Simulation summary

When perovskite CaTiO3 with 1 La and 1 Na both substituting for Ca per 8 formula units (lowest arrangement found, stress-free, space group Pm, pseudocubic axes a ≤ b ≤ c) is calculated with r2SCAN+rVV10 (remark: not checked against measurements; the perovskite cell's tilts and polarity may come from its cation order), the average bond angle at the anions bridging octahedra is 155.7 ° and the max. cell-angle deviation from 90° is 0.6 °. We ran r2SCAN+rVV10 on perovskite-phase CaTiO3 with Nd occupying 4 of the Ca sites and Al occupying 4 of the Ti sites in 8 formula units (one quasi-random cell, stress-free, space group P1, pseudocubic axes a ≤ b ≤ c) (remark: not checked against measurements; the perovskite cell's tilts and polarity may come from its cation order) and found that its average bond angle at the anions bridging octahedra is 159.5 ° and its max. cell-angle deviation from 90° is 0.1 °.